We ran r²SCAN+rVV10 shifted to the HSE06 gap on Br8Pb2TlY [P2/m] and found that its onset of direct absorption at 1 per μm is 3.94 eV, its calculated onset above band gap is 0.51 eV, its onset of direct absorption at 10 per μm is 4.29 eV, its direct absorption at 589 nm is 0.00 per μm and its efficiency of an ideal solar cell 0.5 μm thick by direct absorption is 0.1 %.

We ran r²SCAN shifted to the HSE06 gap on AmI3O9 [P2_1/c] and found that its onset of direct absorption at 1 per μm is 3.38 eV, its calculated onset above band gap is 0.03 eV, its onset of direct absorption at 10 per μm is 6.01 eV, its direct absorption at 589 nm is 0.00 per μm and its efficiency of an ideal solar cell 0.5 μm thick by direct absorption is 1.4 %.